{"formula": "GaP", "case": "point defect Zn_{Ga}, charge state -1", "xc": "DFT-HSE06", "interatomic separation r(Zn-P) for the 4 P atoms closest to Zn [angstrom]": 2.36, "k_stretch(Zn–P) for the 4 nearest P atoms [eV/Å²]": 5.0}